First-principles data

Within DFT-PBEsol, Rh₄NiZn(010) (C2/m) (15.7 Å film) is found to have a density of states within about 0.2 eV of the Fermi level of 1.584 states/eV per atom.
Within hybrid DFT (HSE06), the (010) surface of LaIrIn2 (Cmcm) (5.1 Å film) is found to have a density of states within about 0.2 eV of the Fermi level of 0.751 states/eV per atom.
HfWN(112̄0) (P3m1) (4.7 Å film) was studied in r²SCAN+D3(BJ), where its density of states within about 0.2 eV of the Fermi level equals 0.483 states/eV per atom.
A (110) film of GdCu₂In (about 9 Å thick, with Hf for the outermost Gd) was studied in PBEsol+SOC, where its density of states within about 0.2 eV of the Fermi level equals 0.644 states/eV per atom, its largest spin moment on one atom equals 6.767 μB and its largest orbital moment on one atom, in size equals 0.058 μB.
Within DFT (r2SCAN), Ti₂Ru(110) (Cmcm) (8.9 Å film) is found to have a density of states within about 0.2 eV of the Fermi level of 0.914 states/eV per atom.
Zr₂Ta₃Ge₄(010) (P2₁/c) (13.9 Å film) was studied in BEEF-vdW, where its density of states within about 0.2 eV of the Fermi level equals 0.486 states/eV per atom.
Within HISS, Hf₂Ti₂C₃N (R3̄m) is found to have a density of states within about 0.2 eV of the Fermi level of 0.157 states/eV per atom.
Within hybrid DFT (HSE06), ordered Ta₂Ge₀.₅Si₀.₅(101) (P4/mcc) (3.9 Å film) is found to have a density of states within about 0.2 eV of the Fermi level of 0.574 states/eV per atom.
Within DFT (r2SCAN), a sheet of HfNbS2Te2 (P2/m) (2 layers) is found to have a density of states within about 0.2 eV of the Fermi level of 0.547 states/eV per atom.
Within DFT (LDA), ScCoBN(100) (P4/nmm) (9.9 Å film) is found to have a density of states within about 0.2 eV of the Fermi level of 0.474 states/eV per atom.
Within DFT-PBEsol, BaPdIn(010) (C2/m) (9.5 Å film) is found to have a density of states within about 0.2 eV of the Fermi level of 0.678 states/eV per atom.
ScAlGe(100) (C2/m) (4.1 Å film) was studied in DFT (LDA), where its density of states within about 0.2 eV of the Fermi level equals 0.527 states/eV per atom.
Ir₃RhAl₄ (I4/mmm) was studied in r²SCAN+SOC, where its density of states within about 0.2 eV of the Fermi level equals 0.269 states/eV per atom.
MgAgCu₂(100) (I4̄m2) (9.6 Å film) was studied in MGGAC, where its density of states within about 0.2 eV of the Fermi level equals 0.382 states/eV per atom.
Hf₃NbCN₂(010) (Imm2) (11.3 Å film) was studied in DFT (r2SCAN), where its density of states within about 0.2 eV of the Fermi level equals 0.458 states/eV per atom.
A (0001) film of Au₂Ag₃ (about 12 Å thick ({111} on the underlying cubic axes), with Cu for the outermost Ag) was studied in LDA+SOC, where its density of states within about 0.2 eV of the Fermi level equals 0.320 states/eV per atom.
CaPt₂GeSi(100) (P4/nmm) (8.5 Å film) was studied in DFT-PBEsol, where its density of states within about 0.2 eV of the Fermi level equals 0.583 states/eV per atom.
Within DFT-PBEsol, CoNi₄Cu(101) (P4/mmm) (4.8 Å film) is found to have a density of states within about 0.2 eV of the Fermi level of 1.420 states/eV per atom, a spin polarisation near the Fermi level of -75.35 % and a largest spin moment on one atom of 1.880 μB.
The (110) surface of MgNbCo2 (Fm-3m) (6.3 Å film) was studied in DFT (LDA), where its density of states within about 0.2 eV of the Fermi level equals 1.005 states/eV per atom and its largest spin moment on one atom equals 0.000 μB.
The (010) surface of Nb5Ru6Pd (Immm) (10.1 Å film) was studied in DFT-PBEsol, where its density of states within about 0.2 eV of the Fermi level equals 0.753 states/eV per atom.
Within r²SCAN+rVV10, URuB₄(010) (Cmmm) (4.7 Å film) is found to have a density of states within about 0.2 eV of the Fermi level of 0.847 states/eV per atom.
The (100) surface of La3CoBi (I4/mcm) (11.2 Å film) was studied in DFT-PBEsol, where its density of states within about 0.2 eV of the Fermi level equals 0.917 states/eV per atom.
Within hybrid DFT (HSE06), Ti₂ZnO(110) (Cmcm) (8.7 Å film) is found to have a density of states within about 0.2 eV of the Fermi level of 0.426 states/eV per atom.
Sn₂MnTe₄(100) (C2/m) (13.5 Å film) was studied in hybrid DFT (HSE06), where its density of states within about 0.2 eV of the Fermi level equals 0.297 states/eV per atom, its spin polarisation near the Fermi level equals 22.20 % and its largest spin moment on one atom equals 4.322 μB.